First-principles data

[HSE06] Ge1 O4 Zr1 (110) (space group I4_1/amd), slab thickness = 4.7 Å: valence band maximum below the vacuum level = 8.8 eV
[r2SCAN+D4] Ca1 Sr4 Te5 (110) (space group I4/mmm), slab thickness = 9.8 Å: valence band maximum below the vacuum level = 4.7 eV
[HSE12s] Mn1 Sn4 Te5 (110) (space group I4), slab thickness = 13.8 Å (remark: not the ground state): valence band maximum below the vacuum level = 4.5 eV
[SCAN+rVV10] K1 Na2 P1 (110) (space group Fm-3m), slab thickness = 12.7 Å: valence band maximum below the vacuum level = 3.2 eV
[r²SCAN] Ga1 O5 Sr1 Ta1 (110) (space group C2/c), slab thickness = 10.4 Å: valence band maximum below the vacuum level = 6.1 eV
[WC] Hf2 Pt2 S3 Se5, neutral point defect V_Se (site 3 of 3) in a sheet, supercell size: 36 atoms (remark: doubtful): valence band maximum below the vacuum level = 5.5 eV
[r²SCAN] Co1 F6 Sn1 (10-10) (space group R-3), slab thickness = 6.0 Å: valence band maximum below the vacuum level = 7.4 eV
[HSE06] Ga1 In1 S1 Se1, atomically thin sheet (remark: doubtful): valence band maximum below the vacuum level = 6.6 eV
[PBEsol+D3] Al1 Na1 Se2 (110) (space group I-42d), slab thickness = 4.7 Å: valence band maximum below the vacuum level = 5.3 eV
[HISS] Ca1 O2 (010) (space group C2/c), slab thickness = 3.5 Å: valence band maximum below the vacuum level = 6.9 eV
[HSE06] Bi2 F1 In1 O4 (010) (space group C2/m), slab thickness = 5.1 Å: valence band maximum below the vacuum level = 6.0 eV
[LDA] S2 Zr1, atomically thin sheet: valence band maximum below the vacuum level = 6.7 eV